Calculated properties

formula	space group	method	remark	result
Co6TiAs4	No. 187	r²SCAN	-	Co–As nearest-neighbor distance 2.25 Å; Ti–As nearest-neighbor distance 2.77 Å
SnAg8Te6	No. 31	r²SCAN+rVV10	-	density of states effective mass for electrons 0.19 m0; conduction-band effective DOS at 300 K 2.2e+18 per cm³; splitting between the lowest and second-lowest conduction bands 0.42 eV; effective hole mass 0.71 m0; hole DOS mass m_dh 0.93 m0; N_V (300 K) 2.3e+19 per cm³
Hf3Zr3MnTe2	P-62m	r²SCAN	-	DOS at E_F with SOC 0.54 per eV per atom
ZrMn4Ag3O12	No. 204	r²SCAN+U	-	magnetisation μ_0M 0.62 T; degree of spin polarisation at the Fermi energy 100 %
Zr3Se4	No. 12	HSE06	-	magnitude of the largest Zr magnetic moment within atomic spheres 0.16 μ_B
C7H4Ag3O5P	No. 14	r²SCAN+rVV10	-	electron effective mass 1.20 m0
Ru2MoV3	No. 65	r²SCAN	-	real part of the dielectric constant at a wavelength of 633 nm 4.9; imaginary part of the dielectric function at 633 nm 36
ErFeC2	Amm2	r²SCAN	-	B_0 163 GPa
Ru2Sc7Se2	No. 44	r²SCAN	-	resistivity–mean free path product along the worst axis 44.7 ×10⁻¹⁶ Ω m²; spin polarization of the current -15 %
ScI3	No. 148	r²SCAN+rVV10	-	B_0 14 GPa
InSe2O5F	No. 20	r²SCAN	-	ΔH_f -1.28 eV per atom
RbUIrO6	Imma	HSE06	-	calculated smallest valence-to-conduction band separation at the same k-point 1.15 eV
Fr3NpCl6	C2/m	r²SCAN+rVV10	-	Np–Cl nearest-neighbor distance 2.73 Å; Fr–Cl nearest-neighbor distance 3.41 Å
V3O2F6	No. 2	r²SCAN+U	-	cell volume per atom 11.9 Å³/atom
Rb2KHoF6	Fm-3m	r²SCAN shifted to the HSE06 gap	4f levels left out	refractive index in the long-wavelength limit 1.41; ε_∞ 1.99; 589 nm refractive index 1.42; Abbe number V_d 97; E_onset (direct absorption, α = 1/μm) 8.29 eV; calculated absorption onset energy minus bandgap 0.04 eV
ThTl2I2Br4	No. 12	r²SCAN shifted to the HSE06 gap + SOC	-	refractive index in the long-wavelength limit 2.08; ε_∞ 4.33; 589 nm refractive index 2.17; zero-frequency electronic birefringence Δn(0) 0.041; Δn(589 nm) 0.051; Abbe number V_d 17
Sc4PSe3	Cmmm	r²SCAN	-	average Bader charge of Sc 1.62 e; average Bader charge of P -2.06 e; average Bader charge of Se -1.48 e
Ag5Cu2La4	No. 10	r²SCAN	-	number of electrons in occupied 5d states per La atom 2.3; La 5d-band center vs. E_F (occupied states) -2.04 eV; number of electrons in occupied 4f states per La atom 0.1; La 4f-band center vs. E_F (occupied states) -1.93 eV; number of electrons in occupied 3d states per Cu atom 9.7; Cu 3d-band center vs. E_F (occupied states) -3.17 eV
Ru2CaSiC	No. 63	r²SCAN	-	reflectance (λ = 450 nm) 43 %; reflectance (λ = 550 nm) 44 %; reflectance (λ = 633 nm) 44 %; reflectance (λ = 650 nm) 46 %
Zn2Ce	No. 74	r²SCAN	-	average Bader charge of Ce 1.27 e; average Bader charge of Zn -0.63 e
Au2Ba3Ge2	No. 71	r²SCAN	-	EFG tensor eigenvalue V_zz for Ge 4.80 ×10²¹ V/m²; Ge quadrupolar asymmetry parameter η_Q 0.55; magnitude of the Ge quadrupole coupling constant 22.7 MHz; highest Ge NQR frequency 3.70 MHz
ZnPtSi	No. 62	r²SCAN	-	calculated band gap including spin-orbit coupling 0.00 eV
PuNi3-type Ni3Pr	-	r²SCAN	4f moments left out	d ln M/d ln V 3.04; B 129 GPa
AlPtTa2	No. 71	r²SCAN	-	interband imaginary permittivity ε″ at 3 eV 15; interband imaginary permittivity ε″ at 5 eV 11